Calculated properties

crystal & space group & case & method & remark & m$_{e}$* [m_0] \\
\hline
C$_{4}$Cl$_{6}$Ge$_{2}$O$_{4}$Ru & P2$_{1}$/c, #14 & at 1 GPa & optPBE-vdW & doubtful & 4.64 \\